| crystal | system | functional | remark | mean energy of the Sb p level in the conduction band (above the valence band edge) [eV] | bottom of the Sb p level in the conduction band (above the valence band edge) [eV] | top of the Sb p level in the conduction band (above the valence band edge) [eV] | filling of the Sb p level in the conduction band [%] | share on Sb of the Sb p level in the conduction band [%] |
|---|---|---|---|---|---|---|---|---|
| R3m InGaZnO₄ with 25% of the Zn atoms replaced by Sb (3.1×10²¹ cm⁻³) | crystal with Ga and Zn in separate layers, periodic array of neutral dopants, at the undoped r2SCAN lattice, site symmetry m, no spin-orbit coupling | HSE06 on r2SCAN geometries | not checked against measurements; the valence band edge is ill-defined | 6.35 | 6.13 | 6.59 | 0.0 | 39 |
| antimony-doped P6₃mc ZnO with 2.08% substitution on the zinc sublattice (8.8×10²⁰ dopant atoms/cm³) | periodic array of neutral dopants, at the undoped r2SCAN lattice, site symmetry 3m, no spin-orbit coupling | HSE06 on r2SCAN geometries | not checked against measurements; another form is close in energy, and other methods may prefer it | 4.56 | 4.48 | 4.64 | 0.0 | 34 |